First-principles data

According to HSEsol, a 2D form of Bi2SbAsSe3Te3 (remark: doubtful) has a CBM depth below vacuum of 4.74 eV. At the GGA-PBE level, the (11-20) facet of CaCd2As2 (space group P-3m1, trigonal) (8.7 Å slab) shows a CBM depth below vacuum of 3.73 eV. According to HSE06@PBE, the (110) facet of zinc-blende SiGe (H-terminated 4.0 Å slab) has a CBM depth below vacuum of 2.55 eV. At the GGA-PBE level, the (10-10) facet of Ga3Al3As2PSb3 (space group P31m, trigonal) (12.5 Å slab) shows a CBM depth below vacuum of 4.06 eV. According to GGA-PBEsol, a 2D form of HfZrSe4 has a CBM depth below vacuum of 5.16 eV. At the revPBE+D3 level, a (0001)-oriented slab of magnesium metastannate (thickness ≈ 10 Å) shows a CBM depth below vacuum of 2.93 eV. At the HSE06@PBE level, a 2D form of Bi4Sb2Te7S2 shows a CBM depth below vacuum of 4.31 eV. At the optB88-vdW level, the (010) facet of monoclinic hafnia (10.3 Å slab) shows a CBM depth below vacuum of 1.72 eV. Measurements on HfO2 (phase not stated) find an electron affinity of 2.7 eV.